Simulation summary

Within DFT-r2SCAN, As2Si4Sr in Cmmm is found to have a mass per unit volume of 3.69 g/cm^3, an E_hull (compound itself excluded from the hull) of 98 meV atom⁻¹, an E_coh per atom of 4.10 eV atom⁻¹ and a density of states at the Fermi level of 0.07 per eV per atom.

NiSiSe in Pca21 was studied in DFT-PBE, where its mass per unit volume equals 5.88 g/cm^3, its E_hull (compound itself excluded from the hull) equals 187 meV atom⁻¹, its E_coh per atom equals 4.29 eV atom⁻¹ and its density of states at the Fermi level equals 0.02 per eV per atom.

Within DFT-PBE, BaI3Tl in R3c is found to have a mass per unit volume of 4.49 g/cm^3, an E_hull (compound itself excluded from the hull) of 21 meV atom⁻¹ and an E_coh per atom of 2.91 eV atom⁻¹.

Within DFT-PBE, F4FeTl in I41/a is found to have a mass per unit volume of 4.80 g/cm^3, an E_hull (compound itself excluded from the hull) of 26 meV atom⁻¹ and an E_coh per atom of 4.00 eV atom⁻¹.

Within r2SCAN+U, CsF4Mn in Pbam is found to have a mass per unit volume of 4.36 g/cm^3 and an E_hull (compound itself excluded from the hull) of -13 meV atom⁻¹.

Within DFT-r2SCAN, Be3Cu3Mn2 in I4/mmm is found to have a mass per unit volume of 6.21 g/cm^3, an E_hull (compound itself excluded from the hull) of 157 meV atom⁻¹, an E_coh per atom of 3.68 eV atom⁻¹ and a density of states at the Fermi level of 0.33 per eV per atom.

Within DFT-r2SCAN, C2HfTa in R-3m is found to have a mass per unit volume of 13.58 g/cm^3, an E_hull (compound itself excluded from the hull) of -14 meV atom⁻¹, an E_coh per atom of 8.32 eV atom⁻¹ and a density of states at the Fermi level of 0.27 per eV per atom. Experimentally, Ta0.5Hf0.5C (alloy, rock salt, Fm-3m) has a density of 13.6 g/cm³ (X-ray diffraction).

In2ScTi in P4/mmm was studied in DFT-r2SCAN, where its mass per unit volume equals 6.46 g/cm^3, its E_hull (compound itself excluded from the hull) equals 8 meV atom⁻¹, its E_coh per atom equals 3.78 eV atom⁻¹ and its density of states at the Fermi level equals 0.41 per eV per atom.

BaCl3Fr in I4/mcm was studied in r2SCAN+rVV10, where its mass per unit volume equals 3.91 g/cm^3 and its E_hull (compound itself excluded from the hull) equals 75 meV atom⁻¹.

GaNiV2 in Ama2 was studied in DFT-r2SCAN, where its mass per unit volume equals 7.48 g/cm^3, its E_coh per atom equals 4.42 eV atom⁻¹ and its density of states at the Fermi level equals 0.68 per eV per atom.

Cs2CuS4V in C2/c was studied in r2SCAN+rVV10, where its mass per unit volume equals 3.78 g/cm^3 and its E_coh per atom equals 4.12 eV atom⁻¹.

Ba2NSnSr in Cmcm was studied in r2SCAN+rVV10, where its mass per unit volume equals 5.09 g/cm^3, its E_coh per atom equals 3.71 eV atom⁻¹ and its density of states at the Fermi level equals 0.533 per eV per atom.

NiAs-type CoSe in P63/mmc was studied in DFT-r2SCAN, where its mass per unit volume equals 7.31 g/cm^3, its E_coh per atom equals 3.85 eV atom⁻¹ and its density of states at the Fermi level equals 0.508 per eV per atom. Experimentally, it has a density of 7.56 g/cm³ (freboldite, X-ray density) and a cohesive energy of 721 kJ/mol (heats of formation).

Within r2SCAN+rVV10, K2Mn3S4 in Pccm is found to have a mass per unit volume of 2.90 g/cm^3, an E_hull (compound itself excluded from the hull) of 178 meV atom⁻¹, an E_coh per atom of 3.85 eV atom⁻¹ and a density of states at the Fermi level of 0.44 per eV per atom. Experiment gives K2Mn3S4 (orthorhombic) a density of 2.83 g/cm³ (single crystal, X-ray).

TiPO3F3 in P-1 was studied in r2SCAN+rVV10, where its mass per unit volume equals 3.01 g/cm^3, its E_hull (compound itself excluded from the hull) equals 15 meV atom⁻¹ and its E_coh per atom equals 5.53 eV atom⁻¹.

KLuO2 in P63/mmc was studied in DFT-PBE, where its mass per unit volume equals 6.52 g/cm^3, its E_hull (compound itself excluded from the hull) equals -144 meV atom⁻¹ and its E_coh per atom equals 5.55 eV atom⁻¹.